Formula	Case	Theory	Remark	Binding energy (positive if bound) relative to interstitial F 6.4 Å into the amorphous SiO2 (Fermi level at the CBM of Si) [eV]
Si dangling bond (backed by three O) with added F near the interface of SiO2 on Si(001) (model 4)	distance from interface 1 into the amorphous SiO2: 3.3 Å	r2SCAN	one site in one model; the site was built around H, so may be tight; a lower structure may be missing; not checked against measurements	3.67